crystal & space group & case & functional & remark & result \\
\hline
Cs2Ag2ZrS3Se & P1 & - & AM05 & - & energy of formation -1.01 eV/atom \\
NiTe & R-3m & - & BEEF-vdW & - & density of states within about 0.2 eV of the Fermi level 0.763 states/eV per atom; mean Fermi velocity 4.510 10⁵ m/s \\
MnFeSi8 & Cmmm & - & BEEF-vdW & - & density of states within about 0.2 eV of the Fermi level 0.447 states/eV per atom; spin polarisation near the Fermi level -13.77 % \\
NaCaP & F-43m & - & HSE & doubtful: it includes the strain energy of another functional's geometry & energy of formation -0.89 eV/atom \\
Si2S3 & R-3m & - & rev-vdW-DF2 & - & calculated band gap 0.00 eV \\
GaAlPSb & P2221 & - & r²SCAN & - & energy of formation -0.36 eV/atom \\
LaTiPt2Al & I-4m2 & on the lattice of SrTiPt2Al & r²SCAN & - & phonon-limited resistivity at 300 K 81.4 μΩ cm \\
NaGeSb & R3m & - & MS2 & - & volume 27.4 Å³/atom \\
Mg3BN3 & P4/mmm & - & MACE-MPA-0 (machine-learned potential) & - & bulk modulus 92 GPa \\
TiSnPtS6 & P3m1 & in the TiSnPtSe6 lattice & optB88-vdW & - & calculated band gap 0.27 eV \\
Lu5InWO12 & P1 & - & GGA-PBEsol & - & volume 12.6 Å³/atom \\
Mn2PtB2 & Cmmm & - & GGA-PBEsol & doubtful: it relaxed to a cell whose proportions differ from the given one's by over 8% & energy of formation -0.40 eV/atom \\
Cu2NiSiO4 & P2/m & - & HSE & - & mean electron mass 0.69 m_e \\
ZrAg5 & P4/mmm & - & GGA-PBEsol & - & phonon-limited resistivity at 300 K 15.0 μΩ cm \\
Ga6P3AsSb2 & P3m1 & - & GGA-PBEsol & - & shear modulus (Hill average) 40.40 GPa; Young's modulus (Hill average) 100.9 GPa; elastic constant C11 126.7 GPa; elastic constant C12 39.75 GPa; elastic constant C13 32.61 GPa; elastic constant C33 140.7 GPa \\
BaScZn2Ge2 & P-3m1 & - & MACE-MPA-0 (machine-learned potential) & - & energy of formation -0.50 eV/atom \\